DFT results

Task: estimate the harmonic transition-state theory on optB88-vdW//rev-vdW-DF2 result for the reaction HCOOH* → HCO* + OH* on Ru(0001) precovered with 1.9 (MeCp) per nm² (1.59 nm² cell) (remark: the same calculation in rev-vdW-DF2 missed its lab check on clean surfaces' barriers; an adsorbed state may be short-lived).
Answer: log10 of the backward rate constant in s⁻¹ (300 °C, per site at unit coverages) 3.9

Q: What does harmonic transition-state theory on RPBE//rev-vdW-DF2 give for the surface step AlH(CH3)2(ads) → AlH(CH3)(ads) + CH3(ads) on Al/Ni-terminated NiAl(110) with a preadsorbed CH3 coverage of 7.5 nm⁻² (0.94 nm² cell) (remark: the layer rearranges into a lower form than its reference; the barrier may be far too high, as the path may not begin at the reactant's lowest pose; counts from the reactant's rearranged layer; the top may be too high, as its layer is in a higher form than the reactant's)?
A: The log10 of the backward rate constant in s⁻¹ (300 °C, per site at unit coverages) is 2.3.